MoReS4 (space group P-3m1), at 1 GPa; LDA; volume 16 Å³/atom
anti-NiAs-type niobium(III) nitride; r²SCAN; density of states within about 0.2 eV of the Fermi level 0.178 states/eV per atom; mean Fermi velocity 4.534 10⁵ m/s; energy relative to the rocksalt structure -200.9 meV/atom
hexagonal ZrFe₆Sn₆ (space group P6/mmm, no. 191); PBE; volume 17 Å³/atom
ZrAl3-type Pd₃In (space group I4/mmm, no. 139), I4/mmm configuration 1 prior to optimization; revPBE; calculated band gap 0.0 eV